Task: estimate the r2SCAN meta-GGA result for SnIn2MgO6 (space group R3, #146).
Answer: elastic constant (C11) 296 GPa, elastic constant (C12) 138 GPa, elastic constant (C13) 98.8 GPa, elastic constant (C33) 232 GPa, elastic constant (C44) 73.5 GPa and elastic constant (C14) 10.5 GPa

Q: What does r²SCAN+rVV10 and r²SCAN give for CdSnAsP (space group I212121)?
A: The elastic constant (C44) is 39.0 GPa, the elastic constant (C55) is 38.1 GPa and the elastic constant (C66) is 37.9 GPa.

Task: estimate the r2SCAN meta-GGA result for Hg2AgBS4 (space group Pmn21, #31).
Answer: elastic constant (C11) 91.0 GPa, elastic constant (C12) 52.7 GPa, elastic constant (C13) 48.3 GPa, elastic constant (C22) 97.3 GPa, elastic constant (C23) 51.4 GPa and elastic constant (C33) 117 GPa

Task: estimate the r²SCAN+U and HSE06 result for NiCuP2O7 (space group C2, #5).
Answer: elastic constant (C11) 183 GPa, elastic constant (C12) 67.2 GPa, elastic constant (C13) 92.4 GPa, elastic constant (C22) 272 GPa, elastic constant (C23) 139 GPa and elastic constant (C33) 237 GPa